Simulation summary

Within PET-OMat-S (machine-learned potential), SrCa3Mg6Ga2 (R3m) is found to have a v_t (polycrystal) of 2.353 km s⁻¹ and a Θ_D (elastic) of 261.1 K.

ordered Ba₀.₅Sr₂.₅SiO₅ (Fmm2) was studied in LDA, where its m_e* equals 0.41 m_0.

ordered Sn₀.₂₅Si₀.₇₅ (Imm2) (-0.8% uniaxial strain along [001]) was studied in GFN1-xTB (tight binding), where its energy difference ΔE with respect to the unstrained lattice equals 0.460 meV atom⁻¹ and its uniaxial normal stress (compression negative) equals -0.770 GPa.

Within GGA-PBEsol, OsSbV (F-43m) (remark: without LO-TO splitting) is found to have a highest phonon wavenumber at q = 0 (without LO–TO splitting) of 212 cm⁻¹.

ordered In₀.₅Al₀.₅P (I-42d) (-1.5% biaxial strain in the (001) plane) was studied in PET-OMat-S (machine-learned potential), where its energy difference ΔE with respect to the unstrained lattice equals 3.523 meV atom⁻¹ and its average in-plane stress (tensile positive) equals -1.637 GPa.

Within SG4, ordered Cd₀.₈Mg₀.₂S₀.₈Se₀.₂ (R3m) is found to have a volume of 25.0 Å3/atom.

Within mTASK, In₂O₃S₃Si₂ (P1) (+2% uniaxial strain along [001]) is found to have a computed energy gap of 2.86 eV.

Within r2SCAN+SOC, HfPdCuIn (Imm2) is found to have a mean density of states in a window of roughly ±0.4 eV centred on E_F of 0.377 states/eV per atom.